## Y₃ZrSb₄ (P2/c)
r²SCAN+rVV10 results
number of 4d electrons per yttrium atom in filled states: 2.1
number of 4d electrons per zirconium atom in filled states: 2.9
occupied Zr 4d band center relative to the Fermi level: -2.76 eV
number of 5s electrons per antimony atom in filled states: 1.5
occupied Sb 5s band center relative to the Fermi level: -9.72 eV
number of 5p electrons per antimony atom in filled states: 3.9

## Na₂PuTe₃ (C2/m)
r²SCAN+rVV10 results
number of 6d electrons per plutonium atom in filled states: 2.4
number of 5f electrons per plutonium atom in filled states: 5.2
occupied Pu 5f band center relative to the valence band maximum: -1.25 eV
number of 5s electrons per tellurium atom in filled states: 1.7
occupied Te 5s band center relative to the valence band maximum: -9.85 eV
number of 5p electrons per tellurium atom in filled states: 4.6

## Pb₂HfO₆ (P4₂/mnm)
r²SCAN results
number of 2p electrons per oxygen atom in filled states: 4.9
occupied O 2p band center relative to the valence band maximum: -2.00 eV

## CsAlMo2O8 (P-3m1)
r²SCAN results
number of 2p electrons per oxygen atom in filled states: 4.8
occupied O 2p band center relative to the valence band maximum: -2.04 eV

## SrCaMnS₃ (Pnma)
r²SCAN results
number of 3d electrons per manganese atom in filled states: 5.4
occupied Mn 3d band center relative to the valence band maximum: -2.38 eV
number of 3p electrons per sulfur atom in filled states: 5.3
occupied S 3p band center relative to the valence band maximum: -2.42 eV

## Ac₂HfP₂N₆ (R3̄m)
r²SCAN results
number of 6d electrons per actinium atom in filled states: 1.2
occupied Ac 6d band center relative to the valence band maximum: -3.19 eV
number of 5f electrons per actinium atom in filled states: 0.4
occupied Ac 5f band center relative to the valence band maximum: -2.88 eV
number of 5d electrons per hafnium atom in filled states: 2.0
occupied Hf 5d band center relative to the valence band maximum: -4.38 eV

## RbCuPdSe₅ (P2₁/m)
r²SCAN results
number of 4p electrons per selenium atom in filled states: 4.4
occupied Se 4p band center relative to the valence band maximum: -3.23 eV

## GdCo₅P₃ (Pnma)
r²SCAN results
number of 5d electrons per gadolinium atom in filled states: 2.6
number of 4f electrons per gadolinium atom in filled states: 7.1
occupied Gd 4f band center relative to the Fermi level: -4.47 eV
number of 3d electrons per cobalt atom in filled states: 7.9
occupied Co 3d band center relative to the Fermi level: -2.11 eV
number of 3p electrons per phosphorus atom in filled states: 3.7

## YIr₂In₅ (Immm)
r²SCAN results
number of 4d electrons per yttrium atom in filled states: 1.8
occupied Y 4d band center relative to the Fermi level: -2.28 eV
number of 5d electrons per iridium atom in filled states: 8.2
occupied Ir 5d band center relative to the Fermi level: -2.39 eV
number of 5s electrons per indium atom in filled states: 1.0
occupied In 5s band center relative to the Fermi level: -6.10 eV

## YPd7Ge2 (I4/mmm)
r²SCAN results
number of 4d electrons per yttrium atom in filled states: 2.0
occupied Y 4d band center relative to the Fermi level: -2.95 eV
number of 4d electrons per palladium atom in filled states: 9.3
occupied Pd 4d band center relative to the Fermi level: -3.22 eV
number of 4s electrons per germanium atom in filled states: 1.4
occupied Ge 4s band center relative to the Fermi level: -9.46 eV

## Y₃NiZn₃Ge₂ (P6̄2m)
r²SCAN results
number of 4d electrons per yttrium atom in filled states: 2.3
occupied Y 4d band center relative to the Fermi level: -2.26 eV
number of 3d electrons per nickel atom in filled states: 8.9
occupied Ni 3d band center relative to the Fermi level: -1.62 eV
number of 3d electrons per zinc atom in filled states: 9.9
occupied Zn 3d band center relative to the Fermi level: -7.21 eV

## LaV₂Ge₂ (I4/mmm)
r²SCAN results
number of 5d electrons per lanthanum atom in filled states: 2.2
occupied La 5d band center relative to the Fermi level: -2.51 eV
number of 4f electrons per lanthanum atom in filled states: 0.2
occupied La 4f band center relative to the Fermi level: -1.71 eV
number of 3d electrons per vanadium atom in filled states: 3.9
occupied V 3d band center relative to the Fermi level: -1.41 eV

## CaAcZnGa (F4̄3m)
r²SCAN results
number of 6d electrons per actinium atom in filled states: 2.8
occupied Ac 6d band center relative to the Fermi level: -2.14 eV
number of 5f electrons per actinium atom in filled states: 0.4
occupied Ac 5f band center relative to the Fermi level: -1.72 eV
number of 3d electrons per zinc atom in filled states: 10
occupied Zn 3d band center relative to the Fermi level: -7.42 eV

## Na₃Pb₂NpSe₆ (C2/m)
r²SCAN+rVV10 results
number of 4p electrons per selenium atom in filled states: 4.7
occupied Se 4p band center relative to the Fermi level: -1.84 eV

## CeIn₂GaI₆ (R3)
r²SCAN+U results
number of 4s electrons per gallium atom in filled states: 1.9
occupied Ga 4s band center relative to the valence band maximum: -3.61 eV
number of 4p electrons per gallium atom in filled states: 1.0
number of 5p electrons per iodine atom in filled states: 5.3
occupied I 5p band center relative to the valence band maximum: -1.93 eV

## Na₃H₂At (I4/mmm)
r²SCAN results
number of 1s electrons per hydrogen atom in filled states: 1.6
occupied H 1s band center relative to the valence band maximum: -0.87 eV
number of 6p electrons per astatine atom in filled states: 5.7
occupied At 6p band center relative to the valence band maximum: -1.52 eV